LDA gives the (110) surface of Ag (Fm-3m) (5.7 Å film) (remark: doubtful: it includes the strain energy of another functional's geometry) a surface energy of 1.37 J/m2. When Ag (Fm-3m) is measured, the mean surface energy is 1.14 J/m² (crystal-vapour).
SevenNet-l3i5 (machine-learned potential) predicts that the (10-10) surface of wurtzite MgO (P63mc) (11.5 Å film) has a surface energy of 1.24 J/m2. Experimentally, MgO (Fm-3m) has a mean surface energy of 1.04 J/m² (total surface energy, extrapolated to 0 K, heat of solution).
PBEsol gives the (110) surface of Hf4ZrC5 (C2/m) (12.3 Å film) a surface energy of 3.83 J/m2.
r2SCAN+rVV10 predicts that the (100) surface plane of BaFe₂S₄ (No. 87) (7.3 Å thick layer) (remark: doubtful: it includes the strain energy of another functional's geometry) has a surface energy of 0.43 J/m2.